{"formula": "ScTe", "sg": "P6_3/mmc", "case": "Na atom occupying a Sc lattice site, 1 of 16 replaced", "xc": "AM05", "N(E) within ~0.4 eV of EF [states/eV per atom]": 0.630}
{"formula": "Ba3Al2Sn3", "sg": "P2_1/m", "case": "neutral Sn vacancy (3-fold site), 32-site supercell", "xc": "HSE", "computed energy gap between occupied and unoccupied states [eV]": 0.024}